First-principles data

We ran r²SCAN+U on Ni2PdF6 in P42/mnm and found that its site-averaged Ni spin moment (incl. induced contributions) is 2 μB and its site-averaged Pd spin moment (incl. induced contributions) is 2 μB.